Task: estimate the r2SCAN result for Gd4CON2 [R-3m].
Answer: enthalpy of formation -1.76 eV/atom

Task: estimate the vdW-DF-cx result for BiCaS2I [No. 12].
Answer: enthalpy of formation -1.16 eV/atom

Q: What does r²SCAN+rVV10 give for TlSbO3 [No. 199]?
A: The enthalpy of formation is -1.33 eV/atom.

Task: estimate the r²SCAN+rVV10 result for NdZnSb2 [P4/nmm].
Answer: enthalpy of formation -0.68 eV/atom

Task: estimate the r2SCAN result for Pt4Y3Si4 [No. 71].
Answer: enthalpy of formation -1.17 eV/atom

Q: What does r2SCAN give for TiLu2O5 [No. 12]?
A: The enthalpy of formation is -3.67 eV/atom.

Task: estimate the PBE result for AlB3O6 [P63/mmc].
Answer: enthalpy of formation -2.50 eV/atom

Q: What does PBE give for CdHgLi2O2BrCl [No. 51]?
A: The enthalpy of formation is -1.18 eV/atom.

Q: What does PBE give for double perovskite RhZnLa2O6?
A: The enthalpy of formation is -2.23 eV/atom.

Task: estimate the r2SCAN result for AlInTh6 [No. 225].
Answer: enthalpy of formation -0.17 eV/atom

Q: What does PBE give for perovskite CaCsH3 [No. 221]?
A: The enthalpy of formation is -0.39 eV/atom.

Task: estimate the r2SCAN result for Mg2Ni6BH [P4/mmm].
Answer: enthalpy of formation -0.20 eV/atom

Q: What does r²SCAN+D3 give for Ga2SrSe4 [No. 82]?
A: The enthalpy of formation is -1.19 eV/atom.

Q: What does r²SCAN+U+rVV10 give for CoCa2O2Br2 [No. 156]?
A: The enthalpy of formation is -2.10 eV/atom.

Task: estimate the PBE result for Al2B2P2O11 [No. 8].
Answer: enthalpy of formation -2.51 eV/atom

Task: estimate the r2SCAN result for Ca5Ir2Ge [I4/mcm].
Answer: enthalpy of formation -0.48 eV/atom